At the DFT (r2SCAN) level, CrO$_8$Pa$_2$Pb [Cmmm] shows a 44 component of the elastic stiffness tensor in Voigt notation of 37.4 GPa, a 55 component of the elastic stiffness tensor in Voigt notation of 64.7 GPa and a 66 component of the elastic stiffness tensor in Voigt notation of 23.4 GPa.

At the DFT (r2SCAN) level, Zr10Ga3Bi3 [P-62m] (remark: metallic, and in good metals electrons carry most of the heat) shows a B/G ratio of 2.06, a P-wave velocity V$_P$ of 4.70 km/s, a speed of sound (transverse waves) of 2.55 km/s, an average elastic wave velocity v$_m$ of 2.85 km/s, a characteristic Debye temperature Θ of 303 K and a minimum lattice thermal conductivity κ$_{min}$ of 0.69 W m⁻¹ K⁻¹.